compound  space group  functional  calculated direct band gap [eV]
monoclinic Ba2ZnO3  C2/c  r2SCAN+D3(BJ)  3.453